Calculated properties

(211)-oriented Ag2CuAsSe4 surface [I-4, No. 82] by r²SCAN+rVV10 -> γ_surf 0.45 J/m^2
TiW [Cmmm], (110) surface by r²SCAN -> γ_surf 2.79 J/m^2
Zn3Ti4N7 [R3], (14-50) surface by r²SCAN -> γ_surf 1.55 J/m^2
(111)-oriented Cu4Si surface [P213, No. 198] by r²SCAN -> γ_surf 1.43 J/m^2
(10-10)-oriented Ti2MoC3 surface [P63/mmc, No. 194] by r²SCAN -> γ_surf 2.67 J/m^2
(010)-oriented Ba2GeO4 surface [P21/c, No. 14] by r²SCAN -> γ_surf 0.73 J/m^2
Sc3ZrTc8 [P3m1], (10-10) surface by r²SCAN -> γ_surf 2.35 J/m^2
(30-31)-oriented RhSn surface [P6/mmm, No. 191] by r²SCAN -> γ_surf 1.37 J/m^2
(100)-oriented Pb4Bi3 surface [I-43d, No. 220] by r²SCAN+rVV10 -> γ_surf 0.50 J/m^2
(0001)-oriented Y2InZrN2 surface [P63/mmc, No. 194] by PBEsol -> γ_surf 1.38 J/m^2
(10-10)-oriented Ti3Se4 surface [P63/m, No. 176] by r²SCAN -> γ_surf 0.62 J/m^2
BaNiO3 [Pnma], (102) surface, no spin by r²SCAN -> γ_surf 1.42 J/m^2
(100)-oriented Cs2Ni2W3O12 surface [P213, No. 198] by r²SCAN+U -> γ_surf 0.47 J/m^2
CuAl3SiAs4Te [P1], (-122) surface by r²SCAN (remark: may be polar) -> γ_surf 0.71 J/m^2
(010)-oriented Pd4BH3 surface [Pbam, No. 55] by r²SCAN -> γ_surf 0.80 J/m^2
(331)-oriented MnAl3N4 surface [P-43m, No. 215] by r²SCAN -> γ_surf 2.01 J/m^2